First-principles data

MgCdZnO3 in No. 8, neutral H interstitial defect, (11-20) biaxial strain ε = +1%, 24-atom cell, relative to the pure elements
functional: MS2
remark: doubtful: it includes the strain energy of another functional's geometry
E_form: 1.4 eV

LaBi2O4Cl in P4/mmm, neutral O interstitial, 32-atom cell, from the pure elements
functional: DFT (PBEsol)
E_form: 1.5 eV

4H-SiC in No. 186, neutral missing C atom (site 2 of 2), 32-atom cell, C-rich growth conditions
functional: PET-OMat-S (machine-learned potential)
E_form: 3.5 eV

Al4HfZrC5 in No. 160, neutral missing Al atom (site 3 of 4), relative to the pure elements, supercell of 33 atoms
functional: DFT (PBE)
E_form: 6.1 eV

chalcopyrite CuGaSe2 in I-42d, neutral Cu-on-Se antisite, 32-atom cell, from the pure elements
functional: MACE-MPA-0 (machine-learned potential)
E_form: 2.6 eV

SnSiO4 in No. 113, neutral missing Si atom, relative to the pure elements, supercell of 24 atoms
functional: SevenNet-0 (machine-learned potential)
E_form: 13.0 eV

PdPtTe2Se2 in No. 156, neutral missing Pt atom, relative to the pure elements, supercell of 24 atoms
functional: PET-MAD-S 1.6 (machine-learned potential)
E_form: 2.0 eV

MoVS2Te2 in P3m1, neutral Te vacancy (next to 3 Mo), 24-atom cell, from the pure elements
functional: PBE+D3(BJ)
E_form: 2.4 eV

BaHfAl4 in No. 160, neutral antisite Al on the Hf sublattice, (111) biaxial strain ε = +1%, 24-atom cell, relative to the pure elements
functional: DFT (PBEsol)
remark: doubtful: it includes the strain energy of another functional's geometry
E_form: 0.2 eV

BaCuB2O5 in No. 5, neutral H interstitial defect, relative to the pure elements, supercell of 27 atoms
functional: SevenNet-l3i5+D3(BJ) (machine-learned potential)
E_form: -0.6 eV

Ag2InGaS4 in No. 82, neutral missing In atom, relative to the pure elements, supercell of 32 atoms
functional: SCAN
remark: doubtful: it includes the strain energy of another functional's geometry
E_form: 4.8 eV

NbNiSi in No. 216, neutral antisite Ni on the Nb sublattice, relative to the pure elements, supercell of 24 atoms
functional: PET-OMat-S (machine-learned potential)
E_form: 0.0 eV

AlF3 in Cmcm, neutral Al vacancy (site 2 of 2), 24-atom cell, F-rich
functional: DFT (PBEsol)
remark: doubtful: it includes the strain energy of another functional's geometry
E_form: 3.6 eV

Ge3Si3N8 in No. 9, neutral missing N atom (site 4 of 8), relative to the pure elements, supercell of 28 atoms
functional: MS2
remark: doubtful: it includes the strain energy of another functional's geometry
E_form: 4.3 eV

In2GaSb3 in No. 156, neutral missing In atom (site 2 of 2), relative to the pure elements, supercell of 24 atoms
functional: DFT (r2SCAN)
E_form: 2.7 eV

InGaAl2N4 in No. 8, neutral missing Ga atom (site 2 of 2), relative to the pure elements, supercell of 32 atoms
functional: DFT (r2SCAN)
E_form: 7.3 eV